| Formula | Symmetry | Case | Theory | net spin magnetization summed over all C sites [electrons] | net spin magnetization summed over all Ge sites [electrons] | net spin magnetization summed over all Si sites [electrons] |
|---|---|---|---|---|---|---|
| 4H-silicon carbide | P6<sub>3</sub>mc | Ge<sub>Si</sub>–V<sub>C</sub> pair, 4H polytype, charge -1, spin 1/2, on the hexagonal site of C and the hexagonal site of Si, about C1 symmetry | DD-PBE0 on HSE06 geometries | 0.31 | 0.08 | 0.61 |